First-principles data

According to r2SCAN meta-GGA, Ca₂Ni₂Rh (space group Immm) has a phonon-limited resistivity at 300 K along the best direction in r2SCAN, with any correction for spin-orbit coupling of 9.45 μΩ cm. At the r2SCAN meta-GGA level, TiO (space group P-62m) shows a phonon-limited resistivity at 300 K along the best direction in r2SCAN, with any correction for spin-orbit coupling of 23.88 μΩ cm. According to r2SCAN meta-GGA, YPd2In (space group Fm-3m) has a phonon-limited resistivity at 300 K along the best direction in r2SCAN, with any correction for spin-orbit coupling of 22.36 μΩ cm. According to r2SCAN meta-GGA, N₂ScTi (space group I4₁/amd) (spin-orbit: if heavy) has a phonon-limited resistivity at 300 K along the best direction in r2SCAN, with any correction for spin-orbit coupling of 21.22 μΩ cm, a ratio of the highest to the lowest resistivity by direction in r2SCAN, with any correction for spin-orbit coupling of 1.30, a phonon-limited resistivity at 77 K by Ziman's formula in r2SCAN, with any correction for spin-orbit coupling of 1.56 μΩ cm, a rise of the phonon-limited resistivity with temperature at 300 K in r2SCAN, with any correction for spin-orbit coupling of 0.453 % per K, a Drude lifetime of the electrons at 300 K of 7.08 fs and a plasma energy in r2SCAN of 5.48 eV. At the r2SCAN meta-GGA level, Y4GeS3 (space group Pm-3m) (spin-orbit: if heavy) shows a phonon-limited resistivity at 300 K along the best direction in r2SCAN, with any correction for spin-orbit coupling of 25.95 μΩ cm, a ratio of the highest to the lowest resistivity by direction in r2SCAN, with any correction for spin-orbit coupling of 1.00, a phonon-limited resistivity at 77 K by Ziman's formula in r2SCAN, with any correction for spin-orbit coupling of 3.86 μΩ cm, a rise of the phonon-limited resistivity with temperature at 300 K in r2SCAN, with any correction for spin-orbit coupling of 0.366 % per K, a Drude lifetime of the electrons at 300 K of 10.0 fs and a plasma energy in r2SCAN of 4.35 eV. According to r2SCAN meta-GGA, FN₅Y₆ (space group C2/m) has a phonon-limited resistivity at 300 K along the best direction in r2SCAN, with any correction for spin-orbit coupling of 17.64 μΩ cm. According to r2SCAN meta-GGA, NTi₆ (space group P3̄1m) has a phonon-limited resistivity at 300 K along the best direction in r2SCAN, with any correction for spin-orbit coupling of 70.47 μΩ cm. According to r2SCAN meta-GGA, Mg₂Sc₃Tc (space group Cmmm) has a phonon-limited resistivity at 300 K along the best direction in r2SCAN, with any correction for spin-orbit coupling of 39.62 μΩ cm. At the r2SCAN meta-GGA level, RhSiY (space group Pnma) shows a phonon-limited resistivity at 300 K along the best direction in r2SCAN, with any correction for spin-orbit coupling of 35.88 μΩ cm. At the r2SCAN meta-GGA level, Ca₂CuN₂Ni (space group Pmmm) shows a phonon-limited resistivity at 300 K along the best direction in r2SCAN, with any correction for spin-orbit coupling of 1.34 μΩ cm. According to r2SCAN meta-GGA, AgBaIn₄ (space group Cmcm) has a phonon-limited resistivity at 300 K along the best direction in r2SCAN, with any correction for spin-orbit coupling of 31.10 μΩ cm. At the r2SCAN meta-GGA level, OSiTi₃ (space group Cmcm) shows a phonon-limited resistivity at 300 K along the best direction in r2SCAN, with any correction for spin-orbit coupling of 21.53 μΩ cm.